Simulation summary

Formula	Symmetry	Method	Net moment [μB per atom]
Cs₂CuBr₃Cl	Immm	r²SCAN+rVV10	0.1
FeCoNi₄	P2₁/m	r²SCAN	1.3
strontium iron tungstate	P-1	r²SCAN+U	0.0
Ba₄Bi₂As	C2/m	r²SCAN+rVV10	0.0
K₂NaNpBr₈	P2/m	r²SCAN+rVV10	0.0
manganese(III) metaphosphate	P2₁2₁2₁	r²SCAN+U	0.0
LiTl2RuCl6	P-3m1	r²SCAN+rVV10	0.0
Rb₃Ce₃YS₈	R-3m	r²SCAN+rVV10	0.1
ZrCoAl	Pnma	r²SCAN	0.0
Ba₃YbNb₂O₉	P-3m1	r²SCAN	0.0
FrMoF₄	P4/mbm	r²SCAN+U	0.0
MnNi₆As	P4/mmm	r²SCAN	0.9
Ca₁₂Zn₅In	Immm	r²SCAN	0.0
KNaEuNbO₅	P4/nmm	r²SCAN	0.0
CoFe₃Cr₂(PO₄)₆	R3	r²SCAN+U	0.0
Ca₂Ir₃Zn	R-3m	r²SCAN	0.0